DFT results

1. Ta2TeSe2 (C2/m): r²SCAN+rVV10 tantalum 5d occupation number per atom 4.0, band center ε_5d − E_F of occupied Ta states -2.59 eV, tellurium 5s occupation number per atom 1.8, band center ε_5s − E_F of occupied Te states -11.81 eV, tellurium 5p occupation number per atom 4.1, band center ε_5p − E_F of occupied Te states -3.68 eV
2. C20H20F4N8O10 (P-1, no. 2): r²SCAN+rVV10 m_h at 19° to the (100) plane normal 9.2 m0, hole mass m_h at 19 degrees from [01−1] 12 m0, hole mass m_h at 10 degrees from [1−1−1] 33 m0
3. Ba3LaYS6 (R-3c): r²SCAN+rVV10 absolute value of eQV_zz/h at the lanthanum nucleus 83.2 MHz, highest La NQR frequency 17.8 MHz, main component V_zz of the EFG tensor at Y -2.59 ×10²¹ V/m², EFG asymmetry parameter η at the Y site 0.00, main component V_zz of the EFG tensor at S -1.35 ×10²¹ V/m², EFG asymmetry parameter η at the S site 0.71
4. NaInPaBr6 (P-31c, no. 163): r²SCAN+rVV10 cell volume per atom 36 Å³/atom